formula  space group  case  functional  remark  result
monoclinic InK2TlCl4  P2/m  -  r²SCAN  -  lowest ω_opt(Γ) (< 0 if imaginary) 26.24 cm^-1
monoclinic Zn2PtPdIr2Ca4  Cm  -  optPBE-vdW  -  atomic volume 21.1 Å3/atom
orthorhombic SnPb2S3  Immm  +1% biaxial strain in the (010) plane  HSE12s  -  computed E_g (direct) 0.339 eV; ΔE vs. the undeformed cell 2.381 meV atom⁻¹; avg. in-plane stress (+ = tension) 1.435 GPa
tetragonal CaSr3S3O  P4/mmm  -  r²SCAN  -  harmonic mean of the directional hole effective masses 1.107 m₀; highest Γ-point phonon frequency of the simulation cell 273.1 cm^-1
Mg3PtAl3Ge2  P-62m  -  r²SCAN  -  atomic volume 17.5 Å3/atom
trigonal HfTlRbF6  P312  -  HSE06  -  computed energy band gap 6.16 eV
LaHfAu2Ga2  P-6m2  -  PBEsol  -  lowest ω_opt(Γ) (< 0 if imaginary) 73.91 cm^-1; phonon-limited in-plane resistivity ρ_ab at room temperature 40.74 micro-ohm cm; c-axis ρ_e-ph at room temperature 52.73 micro-ohm cm; electron-phonon coupling strength λ 0.489; conduction-electron mean free path at room temperature 4.716 nm
monoclinic HgAg2GeSe3Te  Cm  -  r²SCAN  -  Ag–neighbour distance averaged over the 4 closest atoms 2.672 Å
cubic MnVSi2  F-43m  -  r²SCAN  doubtful; without LO-TO splitting  ω_max(Γ) 338 cm^-1
orthorhombic AlB2PAs2  Imm2  -  PET-OMat-S (machine-learned potential)  -  compression modulus 108 GPa
monoclinic Cd3BeSeTe3  Cm  -  DD-PBE0  -  computed E_g (direct) 1.600 eV
tetragonal Al2PtMo  P4/mmm  -2% biaxial strain in the (001) plane  PBEsol  -  atomic volume 14.4 Å3/atom
orthorhombic GaNb  Cmcm  -  r²SCAN  -  longest Nb–neighbour distance in the first coordination sphere 3.190 Å
orthorhombic RhHfSi2  Pmn2_1  -  r²SCAN  -  volumetric mass density 9.383 g/cc; mean nearest-neighbor separation 2.524 Å; length of lattice vector a 3.915 Å; b-axis lattice constant 5.916 Å; cell parameter along the c axis 5.158 Å; mean Rh-site bond distance (CN = 7) 2.510 Å
tetragonal ZnLi2GeSe4  I-42m  -  r²SCAN  without LO-TO splitting  ω_max(Γ) 372 cm^-1
rhombohedral ordered Mg0.6Zn0.4O  R-3m  -  PBEsol  -  electron band mass 0.29 m₀